Simulation summary

crystal; space group; method; elastic constant (C11) [GPa]; elastic constant (C12) [GPa]; elastic constant (C13) [GPa]; elastic constant (C22) [GPa]; elastic constant (C23) [GPa]; elastic constant (C33) [GPa]
Mo2N3; Cm; r²SCAN; 526; 158; 127; 538; 111; 480